regular gallium–oxygen bond near the interface of amorphous SiO2 on β-Ga2O3(-201), 0.0 Å into the β-Ga2O3 from interface 1, total charge 0, reaction: Ga-O + HF → Ga-F + H-O / r²SCAN (remark: one path at one site in one model; a route with other bond changes is lower; may include a change elsewhere in the stack; not checked against measurements) / energy of the transition state relative to the neutral site alone and HF in the gas: 1.14 eV
O vacancy near the interface of a SiO2 layer on the polar faces of GaN, 3.0 Å into the amorphous SiO2 from interface 1, the Ga face, (0001), of GaN against SiO2, total charge 0, reaction: among the atoms of Si-Si + HF, a step that breaks Ga-F, Si-Si and O-H and forms Ga-H, Si-F and Si-F / r²SCAN (remark: one path at one site in one model; a more direct path may be much lower; more than one step, with one saddle converged; not checked against measurements) / energy of the transition state relative to the neutral site alone and HF in the gas: 0.12 eV